{"compound": "dangling bond on an O atom bonded to one Si, near the interface between SiO2 and Si(111), model 2", "system": "0.7 Å into the amorphous SiO2 from interface 2, total charge 0, reaction: O-H → bare O + H in a nearby bond", "method": "r2SCAN + harmonic transition-state theory", "remark": "one path at one site in one model; only H's modes are counted; no tunnelling; not checked against measurements", "hydrogen-to-deuterium isotope effect on the forward reaction rate at 125 °C": 4.7, "hydrogen-to-deuterium isotope effect on the forward reaction rate at 400 °C": 2.7, "hydrogen-to-deuterium isotope effect on the backward reaction rate at 125 °C": 1.8, "hydrogen-to-deuterium isotope effect on the backward reaction rate at 400 °C": 1.6}
{"compound": "bare Ru(0001)", "system": "F atom (bonded to Ta, and to Ru of the surface; one of 3 alike) of intact adsorbed TaF5, coverage 0.99 per nm²", "method": "PBEsol ΔSCF on r2SCAN+rVV10 geometries", "remark": "not checked against measurements", "ΔE_B(F 1s) + Φ(adsorbate-free surface), relative to the average over 5 F bonded to Ta in gaseous TaF5 [eV]": -3.46}
{"compound": "the reaction AlCpI2* → AlI2* + (Cp)* on Al/Cu-terminated η2-CuAl(001) (axes b < c < a)", "method": "RPBE//rev-vdW-DF2", "remark": "this method puts whole depositions too far uphill; an adsorbate's ring lies on the surface, and has nearly left its metal", "ΔE_rxn (species adsorbed separately) [eV]": -0.02}
{"compound": "tetragonal diplatinum silicide", "space_group": "No. 139", "system": "freestanding [110]-oriented nanowire, 0.8 nm in diameter,, 18 atoms per repeat, as Pt12Si6, 300 K, current along the wire", "method": "PBEsol on rescaled r2SCAN geometries", "remark": "not checked against measurements", "G_ball [G₀]": 1.57, "Sharvin conductance per unit cross section G_Sh/A [×10¹⁵ S/m²]": 0.246, "ballistic conductance per area normalized to the bulk value": 0.454, "conductivity relative to bulk at the same constant relaxation time": 0.120}
{"compound": "acac-covered RuAl(110) with Al/Ru termination", "system": "1.77 nm² cell, acac: acetylacetonate", "method": "rev-vdW-DF2", "remark": "the surface itself rearranges; a forced packing, past saturation", "work function at a coverage of 4.5 per nm² [eV]": 3.25, "average QTAIM (Bader) charge per adsorbate at 4.5 nm⁻² [e]": -1.38}
{"compound": "a-HfSiO4", "system": "reaction Si-O + HCl → Si-Cl + H-O of one molecule with one Si-O bond, lowest found in a search over such bonds", "method": "PBE0-D3(BJ) on r2SCAN+rVV10 geometries", "remark": "barely checked against measurements; a learned potential made the glass; probably about 0.2 eV too low, to judge by coupled cluster on molecules; the search is unsure in glasses with a metal; the molecule may have easier ways to react; may be too high, as the bonds picked for it gave no value; the attacked bond doesn't fully break", "transition-state energy relative to the gas-phase molecule and pristine glass [eV]": 1.76}
{"compound": "the aqueous cleavage of the W-N bond of WO2(OH)-NHWO2OH (a cluster model of the oxidised surface of a nitride of W) by HF", "system": "3 further explicit waters, etchant at 1 mol/L, a path on which the metal first binds the new group", "method": "LC-ωPBE-D3(BJ)/SMD//B3LYP-D4", "remark": "this method missed its lab check; the metal has fewer neighbors than in many solids, so may react far more easily than its film; the metal may hold too few waters; ωB97M-V's barriers on metals are below measured ones; forms with a further bridge, which can be much lower, were left out", "Δ‡G at 25 °C (greatest increase from the reactants or any preceding local minimum) [kJ/mol]": 11.1, "log10 of the pseudo-first-order Eyring rate constant per bond in s⁻¹ at 25 °C and 1 mol/L etchant": 10.8}
{"compound": "V_O near an interface of HfO2/SiO2/Si(001)", "system": "4.6 Å into the amorphous HfO2 from interface 3, the second interface of SiO2 with HfO2, at a site bonded to 3 Hf, Fermi level at the VBM of Si, against O2 molecules", "method": "HSE06 hybrid DFT", "remark": "one site in one model; not checked against measurements", "formation energy (q = +1) [eV]": 6.10, "formation energy (q = 0) [eV]": 6.41}
{"compound": "Ni(acac)2 adsorbed on Ni/Si-terminated NiSi(010) (axes b < a < c)", "system": "acac: acetylacetonate", "method": "rev-vdW-DF2", "remark": "this method missed its lab check", "chemisorption or physisorption energy (negative if bound) [eV]": -3.76, "formation energy ΔE_f with respect to solid nickel and gaseous CH4, H2O and H2 [eV]": 7.39}
{"compound": "Si-rich a-SiN:H with 13 at.% H (Si52N56H16 model)", "system": "reaction Si-Si + H2 → Si-H + H-Si of one molecule with one Si-Si bond, at one 2.37 Å bond picked as typical, with the attacked Si bonded to 1 H, 2 N and 1 Si, and the leaving Si to 2 N and 2 Si at angles of 105°, 115° and 124° to the bond", "method": "r2SCAN+rVV10", "remark": "not checked against measurements; the glass is a bond-switching model", "E(pre-reaction complex) − E(empty glass) − E(free molecule) [eV]": 1.68}
{"compound": "Hf0.5Zr0.5O2 (polar orthorhombic Pca2₁) doped with Gd on 12.5% of the cation sublattice and charge-balanced by vacancies on 3.12% of O sites", "system": "clamped to the polar phase's (111) plane at +2% biaxial strain, in its own lowest orientation, one quasi-random Hf14Zr14Gd4O62 cell", "method": "r2SCAN meta-GGA", "remark": "not checked against measurements; the best-oriented polar phase is strongly distorted; 4f levels left out", "computed band gap (counting any defect levels) [eV]": 4.18}
{"compound": "fluorine incorporated in place of oxygen in an amorphous Ga-Zn-O network (Ga-to-Zn ratio of 1 to 1)", "system": "at an O site originally bonded to Ga at 1.80 Å, Ga at 1.83 Å, Zn at 1.95 Å", "method": "r2SCAN meta-GGA", "remark": "a learned potential made the glass; not checked against measurements; one site in one model", "Fermi level, counted upwards from the conduction band minimum, at which the ion takes two electrons and parts into a neutral O vacancy and a distant ion (charge +1) [eV]": 0.33}
{"compound": "gas-phase silylation Ni(CH2CHCH2)Cp + Si2Cl6 → Ni(SiCl3)Cp + SiCl3CH2CHCH2", "method": "PBE0-D3(BJ)//ωB97X-D3(BJ)", "remark": "not checked against measurements; a far lower saddle may exist", "relative enthalpy ΔH of the singlet TS in step 1 of 2 at 298 K (separated reactants as zero) [kJ/mol]": 122.0}
{"compound": "amorphous Ga-Zn oxide (Ga:Zn = 2:1)", "system": "O atom (bonded to 2 Ga and 1 Zn; 3.02 Å from the defect) at an O vacancy holding one H (charge +1; as H on metal; the missing O was bonded to 3 Ga; nearest metals Ga at 1.7 Å, Ga at 2.1 Å, Ga at 3.0 Å, Ga at 3.0 Å and Zn at 3.1 Å)", "method": "r2SCAN meta-GGA", "remark": "not checked against measurements; a learned potential made the glass; without the cell's charged background, about 0.2 eV higher per unit of positive charge; with the core hole its sign may differ", "initial-state O 1s binding energy relative to the average for oxygen in the defect-free film [eV]": 0.06, "initial-state O 1s core-level binding energy shift relative to the same atom in the defect-free structure [eV]": 0.01}
{"compound": "amorphous Ga2O3", "system": "Ga atom (neighbours O at 1.86, 1.96, 1.97, 1.97 and 2.01 Å; nearest metal Ga at 3.04 Å; 4.2 Å from the defect) at an O vacancy holding one H (charge 0; as H on metal; the missing O was bonded to 4 Ga; nearest metals Ga at 1.7 Å, Ga at 2.2 Å, Ga at 2.2 Å, Ga at 2.3 Å and Ga at 3.4 Å)", "method": "r2SCAN meta-GGA", "remark": "not checked against measurements; a learned potential made the glass; this method's Ga and In couplings were 30 to 70% too small in two measured radicals; the isotropic part lacks core polarization; this form is never the stable one in HSE06", "⁶⁹Ga isotropic hyperfine coupling constant [MHz]": 99.0, "⁶⁹Ga hyperfine tensor principal component with the smallest absolute value [MHz]": 96.0, "principal ⁶⁹Ga hyperfine coupling constant of intermediate magnitude [MHz]": 96.0, "principal ⁶⁹Ga hyperfine coupling constant of largest magnitude [MHz]": 104}
{"compound": "rutile GeO2", "space_group": "P42/mnm", "system": "As on Ge's site next to As on Ge's site, charge +1, spin 1/2, about C2v symmetry, nucleus: O with 2 As at 1.81 to 2.01 Å and 1 Ge at 1.95 Å, 2.01 Å from the atom with the most spin, mean of 2 alike", "method": "DD-PBE0 on HSE06 geometries", "remark": "this charge is never the stable one", "¹⁷O Fermi contact term [MHz]": -121, "A_dip(¹⁷O) (A∥ = A_iso + 2A_dip) [MHz]": -14.8, "C_Q(¹⁷O) [MHz]": 9.07, "Voronoi atomic spin population ρ [electrons]": 0.093}
{"compound": "the reaction Ir(hfac)(CO)2* → Ir(hfac)(CO)* + CO* on Ir(211) precovered with 7.7 O per nm²", "system": "1.82 nm² cell, hfac: hexafluoroacetylacetonate", "method": "harmonic transition-state theory on RPBE//rev-vdW-DF2", "remark": "the barrier may be far too high, as the path may not begin at the reactant's lowest pose; may be too fast, as any rise to the separated fragments isn't counted; the reactant is unbound in this method, so this means little", "log₁₀ of the forward rate constant k_f (s⁻¹) at 200 °C": 1.6, "log₁₀ of the forward rate constant k_f (s⁻¹) at 300 °C": 3.7, "log₁₀ of the forward rate constant k_f (s⁻¹) at 400 °C": 5.1}
{"compound": "(Be, Ti)-codoped w-GaN with Be on 12.5% and Ti on 12.5% of cation sites", "system": "stress-free, one quasi-random Ga36Be6Ti6N48 cell, uniform polarization reversal through the layered hexagonal structure", "method": "r2SCAN+rVV10", "remark": "this method missed its lab check; real films switch at far lower fields", "E_c (intrinsic, max. path slope, forward) [MV/cm]": 27.1, "intrinsic coercive field from max. dE/dP along the path, backward switching [MV/cm]": 27.6}
{"compound": "CHCHCCHCHC on Rh(100)", "method": "rev-vdW-DF2", "net QTAIM charge on the adsorbate [e]": -0.74, "work function shift on adsorption at 1 adsorbate per 1.16 nm² [eV]": -0.68, "wavenumber of the stiffest harmonic adsorbate mode [cm-1]": 3057}
{"compound": "amorphous In-Zn oxide (In:Zn = 5:1)", "system": "O atom (bonded to 3 In and 1 Zn at 2.04 to 2.20 Å), defect-free, quenched sample 5", "method": "r2SCAN meta-GGA", "remark": "such values missed their lab check; a learned potential made the glass", "¹⁷O quadrupole coupling constant (C_Q) [MHz]": 1.74, "quadrupolar asymmetry": 0.10}
{"compound": "(111) face of silicon in which each topmost atom carries one CH3", "system": "F atom (bonded to C of the surface) of reacted F2 (split into CH3F (with CH3 from the slab, with no bond to the surface) and F (on Si)), coverage 0.87 per nm²", "method": "r2SCAN ΔSCF on r2SCAN+rVV10 geometries", "remark": "not checked against measurements; other products may be lower", "ΔBE(F 1s) vs. F bonded to F in F2(g) [eV]": -5.57, "F 1s initial-state shift vs F bound to F in gaseous F2 [eV]": -3.75, "F 1s final-state shift with respect to F bound to F in gas-phase F2 [eV]": -1.82}
{"compound": "uncovered (110) face of molybdenum", "system": "band of the skeletal bend at C bonded to three C and Ru (the 3rd highest in wavenumber of 3 such; 2 modes per cell) at the reacting site after the step Ru(dmbd)(CO)3 → Ru(dmbd)(CO)2* + CO* (dmbd = 2,3-dimethylbutadiene), 1.1 nm² cell", "method": "DFT (PBEsol)", "remark": "such values missed their lab check in r2SCAN+rVV10; the product may have lower forms", "harmonic vibrational frequency (intensity-weighted average) [cm-1]": 427}
{"compound": "ZnO, layered hexagonal, buckling suppressed by constraint, Al dopant on 4.17% and compensating V_cation on 2.08% of cation sites", "system": "stress-free, one quasi-random Zn45Al2O48 cell", "method": "r2SCAN+rVV10", "a-axis length [angstrom]": 3.404, "lattice constant c [angstrom]": 4.425}
{"compound": "gas-phase dissociative ionization e⁻ + Cu(nacnac)(N2) → Cu(nacnac)⁺ + N2 + 2 e⁻", "system": "nacnac: N,N'-dimethyl-2,4-pentanediiminato", "method": "r2SCAN-D4//ωB97X-D3(BJ)", "remark": "not checked against measurements", "minimum energy thermochemically required for the reaction at 0 K [eV]": 7.58}